Calculated properties

## clean Ru(0001), reaction Ru(tmm)(CO)3 → C7H5O3Ru* + H* (by C-H scission; Ru(tmm)(CO)3 = tricarbonyl(trimethylenemethane)ruthenium) at a full inhibitor layer of butylphosphonic acid (bound by BuPO3H2 → PC4H10O3* + ½ H2; 5.7 per nm²), supercell area 1.57 nm², p_gas = 10 Pa
transition-state theory on r2SCAN+rVV10 results
remark: not checked against measurements; a surface atom is drawn up, over an unknown barrier; from a constrained structure, not a true saddle; its electronic state is in doubt; the reference layer relaxed to a lower form; with estimated vibrations
log10 of the prefactor of the reaction from the adsorbed state in s⁻¹ at 250 °C: 12.5
log10 of the rate constant from the adsorbed state in s⁻¹ at 250 °C: -67.1

## amorphous SiO2 surface with an OH density of 4.1 nm⁻², reaction O-H* + RuO4 → O-RuO3(OH)* at a full inhibitor layer of butyl(dimethylamino)dimethylsilane (bound by SiMe2(nBu)(NMe2) + H* → SiC6H15* + C2H7N; 2.1 per nm²), supercell area 1.45 nm², p_gas = 10 Pa
transition-state theory on r2SCAN+rVV10 results
remark: not checked against measurements; one patch of a glass that a learned potential made; the slab has a lower form; with estimated vibrations
log10 of the prefactor of the reaction from the adsorbed state in s⁻¹ at 250 °C: 11.2
log10 of the rate constant from the adsorbed state in s⁻¹ at 250 °C: -2.7